crystal; symmetry; system; method; remark; migration barrier for diffusion in three dimensions (without zero-point energy) [eV]; migration barrier for diffusion in three dimensions (with zero-point energy from r2SCAN) [eV]
MoSi2; I4/mmm; B migration by the interstitial mechanism; PBEsol on rescaled r2SCAN geometries; not checked against measurements; 2.67; 2.63
Ti5Si3; P6_3/mcm, no. 193; nitrogen hopping between interstitial positions; RPBE on rescaled r2SCAN geometries; not checked against measurements; 4.10; 4.09